Simulation summary

compound & system & theory & remark & result \\
\hline
perovskite cell of 8 CaTiO$_3$ units with 1 of its calcium atoms replaced by cadmium & zero-stress geometry, space group Pm, pseudocubic a ≤ b ≤ c, one domain, T = 0 K, clamped lattice & DFT (LDA) & the same calculation in r2SCAN+rVV10 missed its lab check; the perovskite cell's tilts and polarity may come from its cation order; the cell is polar, so this may be a frozen ferroelectric's response; r2SCAN+rVV10 overestimates undoped CaTiO3's permittivity & mean static dielectric constant ε$_0$ 139; ε$_s$ along a 142; b-axis static k value 155; static ε$_r$ along c 120 \\
Zn-doped rock-salt MgO (8 Zn replacing Mg in 16 formula units) & one quasi-random atomic arrangement, lattice vectors frozen at their stress-free values, symmetry P1, pseudo-cubic axes a, b, c from shortest to longest, one domain at 0 K & DFT (LDA) & the same calculation in r2SCAN+rVV10 missed its lab check; r2SCAN+rVV10 misses the rise in permittivity seen in real (Be,Mg)O films & mean static dielectric constant ε$_0$ 15.1; ε$_s$ along a 14.9; b-axis static k value 15.1; static ε$_r$ along c 15.2 \\
monoclinic (P21/c) HfO2 with Ca on 6.25% of the cation sites and Ta on 12.5% of the cation sites & stress-free, one quasi-random Hf26Ta4Ca2O64 cell & r2SCAN+rVV10 & - & ⟨ε^S⟩, static relative permittivity 18.1; lowest principal static κ at fixed strain 14.7; intermediate principal clamped static permittivity ε^S 19.0; largest eigenvalue of the static dielectric tensor at fixed strain 20.7 \\
(001)-stacked superlattice of perovskite-structured SrTiO$_3$ and SrZrO$_3$ & 2 and 2 cation planes in turn, stress-free, space group Pmc21, pseudocubic axes a ≤ b, single domain at 0 K and fixed strain & DFT (LDA) & the same calculation in r2SCAN+rVV10 missed its lab check; the cell is polar, so this may be a frozen ferroelectric's response; omits the quantum motion that keeps real SrTiO3 non-polar & mean static dielectric constant ε$_0$ 43.4; out-of-plane static dielectric constant 53.6; ε$_s$ along a 38.3; b-axis static k value 38.3; static ε$_r$ along c 53.6 \\
Pca2₁ ZrO$_2$ with 6.25% Na on cation sites, compensated by vacancies on 4.69% of O sites & 0 GPa, Zr$_{30}$Na$_2$O$_{61}$ quasirandom supercell, single configuration & DFT (r2SCAN) & - & ⟨ε^S⟩, static relative permittivity 25.7; κ along the long axis a (static, fixed strain) 22.4; ε$_{22}$^S (static) 25.9; static dielectric tensor component ε$_{33}$ at fixed strain, with 3 along the polar axis c 28.7 \\
coherent rutile TiO$_2$/HfO$_2$ multilayer with periodic (101) stacking & 1 and 3 cation planes in turn, stress-free, space group Pc, the ideal rutile cell's axes, single domain at 0 K and fixed strain & r2SCAN+rVV10 with PBEsol's Born charges and ε∞ & this method missed its lab check; the cell is polar, so this may be a frozen ferroelectric's response; undoped rutile TiO2 comes out much too soft & mean static dielectric constant ε$_0$ 32.3; out-of-plane static dielectric constant 33.1; ε$_s$ along a 28.4; b-axis static k value 35.0; static ε$_r$ along c 33.5 \\
tetragonal (P42/nmc) ZrO2 with Al on 6.25% of the cation sites and H on 3.12% of the anion sites & stress-free, one quasi-random Zr30Al2O62H2 cell & r2SCAN+rVV10 & this method missed its lab check & ⟨ε^S⟩, static relative permittivity 40.4; lowest principal static κ at fixed strain 18.2; intermediate principal clamped static permittivity ε^S 41.3; largest eigenvalue of the static dielectric tensor at fixed strain 61.6 \\
HfO$_2$ in the monoclinic P21/c phase with cation-site fractions of 12.5% Y and 6.25% Ge and a compensating O-site vacancy fraction of 3.12% & 0 GPa, Hf$_{26}$Y$_4$Ge$_2$O$_{62}$ quasirandom supercell, single configuration & r2SCAN+rVV10 & - & ⟨ε^S⟩, static relative permittivity 16.8; lowest principal static κ at fixed strain 14.4; intermediate principal clamped static permittivity ε^S 17.4; largest eigenvalue of the static dielectric tensor at fixed strain 18.6 \\
Sc,V-codoped polar orthorhombic Hf$_{0.5}$Zr$_{0.5}$O$_2$ (Pca2₁) with 9.38% Sc and 9.38% V on the cation sites & 0 GPa, Hf$_{13}$Zr$_{13}$Sc$_3$V$_3$O$_{64}$ quasirandom supercell, single configuration & DFT (LDA) & - & ⟨ε^S⟩, static relative permittivity 36.5; κ along the long axis a (static, fixed strain) 36.4; ε$_{22}$^S (static) 42.9; static dielectric tensor component ε$_{33}$ at fixed strain, with 3 along the polar axis c 30.2 \\
P42/nmc-phase ZrO$_2$ whose cation sites are 12.5% Al and whose O sites are 3.12% vacant, the vacancies compensating the dopant & 0% biaxial strain relative to the polar phase's (111) plane, lowest-energy orientation for this phase, one Zr$_{28}$Al$_4$O$_{62}$ SQS cell & r2SCAN+rVV10 & this method missed its lab check; the tetragonal cell is distorted, and is tetragonal only on average & ⟨ε^S⟩, static relative permittivity 27.7; out-of-plane static dielectric constant (constant strain, fourfold axis ~55° from the surface normal) 24.0; lowest principal static κ at fixed strain 21.8; intermediate principal clamped static permittivity ε^S 29.1; largest eigenvalue of the static dielectric tensor at fixed strain 32.3 \\
Ba,W-codoped polar orthorhombic HfO$_2$ (Pca2₁) with 6.25% Ba and 6.25% W on the cation sites & 0 GPa, Hf$_{28}$Ba$_2$W$_2$O$_{64}$ quasirandom supercell, single configuration & DFT-PBEsol & - & ⟨ε^S⟩, static relative permittivity 27.2; κ along the long axis a (static, fixed strain) 23.3; ε$_{22}$^S (static) 31.4; static dielectric tensor component ε$_{33}$ at fixed strain, with 3 along the polar axis c 27.0 \\
tin-doped Hf$_{0.5}$Zr$_{0.5}$O$_2$ in the polar Pca2_1 phase, Sn on 6.25% of cation sites & (111) epitaxial film, -2% biaxial strain, alloy modeled by one Hf$_{15}$Zr$_{15}$Sn$_2$O$_{64}$ SQS & DFT (LDA) & not checked against measurements & ⟨ε^S⟩, static relative permittivity 21.4; film k value (static, out-of-plane, fixed strain) 22.5; mean electronic dielectric constant 5.33; κ along the long axis a (static, fixed strain) 18.9; ε$_{22}$^S (static) 22.8; static dielectric tensor component ε$_{33}$ at fixed strain, with 3 along the polar axis c 22.4 \\
Ca+W co-substituted HfO$_2$ with the tetragonal P42/nmc structure (cation-site fractions: 6.25% Ca, 6.25% W) & 0 GPa, Hf$_{28}$Ca$_2$W$_2$O$_{64}$ quasirandom supercell, single configuration & DFT-PBEsol & the same calculation in r2SCAN+rVV10 missed its lab check; the tetragonal cell is distorted, and is tetragonal only on average; linear only in small fields; functionals disagree widely & ⟨ε^S⟩, static relative permittivity 56.7; lowest principal static κ at fixed strain 23.1; intermediate principal clamped static permittivity ε^S 53.0; largest eigenvalue of the static dielectric tensor at fixed strain 93.9 \\
monoclinic (P21/c) ZrO2 with Y on 3.12% of the cation sites and Cl on 1.56% of the anion sites & stress-free, one quasi-random Zr31YO63Cl cell & r2SCAN+rVV10 & - & ⟨ε^S⟩, static relative permittivity 20.1; lowest principal static κ at fixed strain 16.6; intermediate principal clamped static permittivity ε^S 20.9; largest eigenvalue of the static dielectric tensor at fixed strain 22.8 \\
rutile TiO$_2$ codoped with 2 In_Ti and 1 W_Ti per 16 f.u. & energetically most favorable arrangement found, no external stress, P1 space group, axes of the rutile parent cell with a ≤ b, single-domain fixed-cell response at 0 K & DFT (LDA) & the same calculation in r2SCAN+rVV10 missed its lab check; the rutile cell can't hold a distortion that may lower it; undoped rutile TiO2 comes out much too soft & mean static dielectric constant ε$_0$ 130; ε$_s$ along a 90.8; b-axis static k value 95.9; static ε$_r$ along c 203 \\
Ruddlesden-Popper Sr4Ti3O10 with 2 La for Sr and 2 Na for Sr in 2 formula units & lowest arrangement found, stress-free, space group Pc, the ideal Ruddlesden-Popper cell's axes a ≤ b, single domain at 0 K and fixed strain & r2SCAN+rVV10 with PBEsol's Born charges and ε∞ & this method missed its lab check; the Ruddlesden-Popper cell can't hold tilts that may lower it; the cell is polar, so this may be a frozen ferroelectric's response; its symmetry isn't settled; its force constants are noisier than usual & mean static dielectric constant ε$_0$ 71.9; ε$_s$ along a 98.3; b-axis static k value 98.3; static ε$_r$ along c 19.2 \\
Mg+W co-substituted ZrO$_2$ with the tetragonal P42/nmc structure (cation-site fractions: 6.25% Mg, 6.25% W) & 0 GPa, Zr$_{28}$Mg$_2$W$_2$O$_{64}$ quasirandom supercell, single configuration & hybrid DFT (HSE06) & the same calculation in r2SCAN+rVV10 missed its lab check; the tetragonal cell is distorted, and is tetragonal only on average & ⟨ε^S⟩, static relative permittivity 46.5; lowest principal static κ at fixed strain 19.5; intermediate principal clamped static permittivity ε^S 48.8; largest eigenvalue of the static dielectric tensor at fixed strain 71.3 \\
RP-type layered perovskite Ba$_4$Zr$_3$O$_{10}$ & (001) film at -2% biaxial strain, space group Cmce, the ideal Ruddlesden-Popper cell's axes a ≤ b, single domain at 0 K and fixed strain & r2SCAN+rVV10 with PBEsol's Born charges and ε∞ & not checked against measurements; the Ruddlesden-Popper cell can't hold tilts that may lower it & mean static dielectric constant ε$_0$ 31.4; static k value in the film thickness direction 30.5; ε$_s$ along a 31.9; b-axis static k value 31.9; static ε$_r$ along c 30.5 \\
polar orthorhombic (Pca21) HfO2 with Pr on 18.8% of the cation sites and compensating vacancies on 4.69% of the O sites & stress-free, one quasi-random Hf26Pr6O61 cell & DFT-PBEsol & the polar phase is strongly distorted & ⟨ε^S⟩, static relative permittivity 24.5; κ along the long axis a (static, fixed strain) 23.1; ε$_{22}$^S (static) 25.4; static dielectric tensor component ε$_{33}$ at fixed strain, with 3 along the polar axis c 25.1 \\
monoclinic (P21/c) HfO2 with Ba on 6.25% of the cation sites and compensating vacancies on 3.12% of the O sites & clamped to the polar phase's (001) plane at -2% biaxial strain, in its own lowest orientation, one quasi-random Hf30Ba2O62 cell & r2SCAN+rVV10 & not checked against measurements; the monoclinic phase is strongly distorted & ⟨ε^S⟩, static relative permittivity 21.3; static ε^S$_{33}$ in the film frame, long axis along the normal and twofold axis in the plane 17.8; mean electronic dielectric constant 4.54; lowest principal static κ at fixed strain 15.9; intermediate principal clamped static permittivity ε^S 18.6; largest eigenvalue of the static dielectric tensor at fixed strain 29.5 \\
In/Nb-substituted BaZrO$_3$ in the perovskite structure (1 Zr-site In and 1 Zr-site Nb per 8 f.u.) & lowest-energy arrangement among those sampled, no residual stress, space group P$\bar{1}$, pseudocubic axes a ≤ b ≤ c, single domain, 0 K, constant-strain conditions & DFT-PBEsol & the same calculation in r2SCAN+rVV10 missed its lab check; its symmetry isn't settled & mean static dielectric constant ε$_0$ 71.9; ε$_s$ along a 84.0; b-axis static k value 50.9; static ε$_r$ along c 80.9 \\
rutile TiO$_2$ with 1 Nd_Ti and 1 H_i per 16-f.u. cell & energetically most favorable arrangement found, no external stress, P1 space group, axes of the rutile parent cell with a ≤ b, single-domain fixed-cell response at 0 K & r2SCAN+rVV10 with PBEsol's Born charges and ε∞ & this method missed its lab check; the rutile cell is partly reconstructed; the rutile cell can't hold a distortion that may lower it; the cell is polar, so this may be a frozen ferroelectric's response; undoped rutile TiO2 comes out much too soft & mean static dielectric constant ε$_0$ 151; ε$_s$ along a 119; b-axis static k value 137; static ε$_r$ along c 197 \\
polar orthorhombic (Pca21) HfO2 with Ho on 6.25% of the cation sites and compensating vacancies on 1.56% of the O sites & stress-free, one quasi-random Hf30Ho2O63 cell & DFT-PBEsol & - & ⟨ε^S⟩, static relative permittivity 22.3; κ along the long axis a (static, fixed strain) 19.8; ε$_{22}$^S (static) 24.1; static dielectric tensor component ε$_{33}$ at fixed strain, with 3 along the polar axis c 23.0 \\
Pca2₁ Hf$_{0.5}$Zr$_{0.5}$O$_2$ with 12.5% Tm on cation sites, compensated by vacancies on 3.12% of O sites & 0 GPa, Hf$_{14}$Zr$_{14}$Tm$_4$O$_{62}$ quasirandom supercell, single configuration & DFT (LDA) & - & ⟨ε^S⟩, static relative permittivity 24.9; κ along the long axis a (static, fixed strain) 20.8; ε$_{22}$^S (static) 24.8; static dielectric tensor component ε$_{33}$ at fixed strain, with 3 along the polar axis c 29.2 \\
perovskite-type BaTiO$_3$ in which lanthanum replaces 1 of the barium atoms and gallium replaces 1 of the titanium atoms in 8 formula units & one quasi-random atomic arrangement, lattice vectors frozen at their stress-free values, symmetry R3m, pseudo-cubic axes a, b, c from shortest to longest, one domain at 0 K & r2SCAN+rVV10 with PBEsol's Born charges and ε∞ & this method missed its lab check; the cell is polar, so this may be a frozen ferroelectric's response & mean static dielectric constant ε$_0$ 73.9; ε$_s$ along a 73.9; b-axis static k value 73.9; static ε$_r$ along c 73.9 \\
TiO$_2$/SnO$_2$ superlattice (anatase structure, (001) orientation) & 2:1 layering, zero stress, I41/amd, ideal-anatase axes labelled a ≤ b, monodomain at 0 K, strain held fixed & r2SCAN+rVV10 with PBEsol's Born charges and ε∞ & this method missed its lab check & mean static dielectric constant ε$_0$ 45.1; out-of-plane static dielectric constant 16.4; ε$_s$ along a 59.4; b-axis static k value 59.4; static ε$_r$ along c 16.4 \\
monoclinic ZrO$_2$ of space group P21/c doped with Sc at a 3.12% cation-site fraction and H at a 1.56% anion-site fraction & 0 GPa, Zr$_{31}$ScO$_{63}$H quasirandom supercell, single configuration & DFT (LDA) & - & ⟨ε^S⟩, static relative permittivity 19.2; lowest principal static κ at fixed strain 15.8; intermediate principal clamped static permittivity ε^S 20.0; largest eigenvalue of the static dielectric tensor at fixed strain 21.7 \\
Ruddlesden-Popper Sr4Ti3O10 with 2 Ca for Sr in 2 formula units & lowest arrangement found, stress-free, space group Pc, the ideal Ruddlesden-Popper cell's axes a ≤ b, single domain at 0 K and fixed strain & r2SCAN+rVV10 with PBEsol's Born charges and ε∞ & this method missed its lab check; the Ruddlesden-Popper cell can't hold tilts that may lower it; the cell is polar, so this may be a frozen ferroelectric's response & mean static dielectric constant ε$_0$ 110; ε$_s$ along a 146; b-axis static k value 146; static ε$_r$ along c 38.3 \\
Sr$_5$Ti$_4$O$_{13}$:Sn (Ruddlesden-Popper structure, 2 Sn in place of Ti per 2 f.u.) & lowest arrangement found, stress-free, space group Cc, the ideal Ruddlesden-Popper cell's axes a ≤ b, single domain at 0 K and fixed strain & DFT-PBEsol & the same calculation in r2SCAN+rVV10 missed its lab check; functionals disagree over twofold along one direction; functionals disagree on whether it's polar; the cell is polar, so this may be a frozen ferroelectric's response & mean static dielectric constant ε$_0$ 104; ε$_s$ along a 142; b-axis static k value 142; static ε$_r$ along c 28.3 \\
monoclinic P21/c Hf$_{0.25}$Zr$_{0.75}$O$_2$ with 6.25% cation-site Mg doping and 3.12% of O sites vacant for charge compensation & 0 GPa, Zr$_{23}$Hf$_7$Mg$_2$O$_{62}$ quasirandom supercell, single configuration & DFT (LDA) & - & ⟨ε^S⟩, static relative permittivity 18.1; lowest principal static κ at fixed strain 15.6; intermediate principal clamped static permittivity ε^S 18.8; largest eigenvalue of the static dielectric tensor at fixed strain 19.8 \\
Ba-W co-doped m-HfO$_2$ (P21/c), 3.12 cat% Ba and 3.12 cat% W & 0 GPa, Hf$_{30}$BaWO$_{64}$ quasirandom supercell, single configuration & DFT-PBEsol & - & ⟨ε^S⟩, static relative permittivity 19.7; lowest principal static κ at fixed strain 16.0; intermediate principal clamped static permittivity ε^S 20.5; largest eigenvalue of the static dielectric tensor at fixed strain 22.5 \\
Ca-Nb co-doped m-HfO$_2$ (P21/c), 6.25 cat% Ca and 12.5 cat% Nb & 0 GPa, Hf$_{26}$Nb$_4$Ca$_2$O$_{64}$ quasirandom supercell, single configuration & DFT (LDA) & - & ⟨ε^S⟩, static relative permittivity 18.7; lowest principal static κ at fixed strain 15.1; intermediate principal clamped static permittivity ε^S 19.6; largest eigenvalue of the static dielectric tensor at fixed strain 21.5 \\